compound & symmetry & system & method & calculated band gap [eV] \\
\hline
triclinic MgGaAlSeS2Te & No. 1 & +0.8% biaxial strain in the (001) plane & SOGGA & 1.94 \\